Simulation summary

We ran DFT (r2SCAN) on MgRhSi (Pnma) and found that its resistivity times mean free path along worst axis is 19.9 ×10⁻¹⁶ Ω m².
We ran DFT (r2SCAN) on Al3Cu2RhHf3 (P-62m, hexagonal) and found that its volume is 16.4 Å³/atom.